- RhH(PF3)3 + Si2H6 → RhH(SiH3)2(PF3)3 (gas phase, oxidative addition): ωB97M-V//ωB97X-D3(BJ) (remark: this method missed its lab check on activation energies) activation enthalpy at 298 K relative to the separated reactants on the singlet surface -2.2 kJ/mol